Calculated properties

Crystal & Space group & System & Functional & Remark & Density of electronic states g(E) within roughly 0.4 eV on either side of the Fermi level [states/eV per atom] \\
\hline
Hf1 N8 Nb2 Ti5 & No. 139 & Mo-on-Ti substitution (site 1 of 2), 1 in 10 & DFT-HSE06 & - & 0.324 \\
omega-titanium & - & Ag on a lattice site (14-fold site), 1 in 36 & DFT (LDA) & doubtful: the average over energy may be far from the value at the Fermi level itself, and can even change the other way & 1.223 \\